formula, system, theory, remark, harmonic wavenumber [cm-1]
"hydroxylated α-cristobalite SiO2(101) (single silanols, 4.9 OH/nm²)", "gain peak (mostly the antisymmetric Si-O stretch of O bonded to two Si) in the infrared difference spectrum (after less before, reacting groups only, field normal to the surface, 20 cm-1 line width) of the step O-SiMe3* + SiH2(NEt2)2 → O-SiH2(NEt2)* + SiMe3(NEt2) (earlier: SiMe3(NMe2) binds at O-H and loses NMe2 as HNMe2), 1.6 nm² surface cell", r2SCAN+rVV10, such values missed their lab check in r2SCAN+rVV10; the product may have lower forms, 1140